First-principles data

At the DFT-PBEsol level, SmIr3B (Pm-3m) shows an elastic constant C44 of 73.97 GPa, a largest spin moment on one atom of 5.133 μB, a Poisson's ratio (Hill average) of 0.314, a longitudinal speed of sound in a polycrystal of 4.665 km/s, a transverse speed of sound in a polycrystal of 2.429 km/s and an elastic Debye temperature of 328.8 K.
According to rigid-ion Morse (force field), MnCr2SnO6 (R3) has an elastic constant C44 of 95.09 GPa, a Poisson's ratio (Hill average) of 0.290, a longitudinal speed of sound in a polycrystal of 7.391 km/s, a transverse speed of sound in a polycrystal of 4.022 km/s and an elastic Debye temperature of 603.4 K.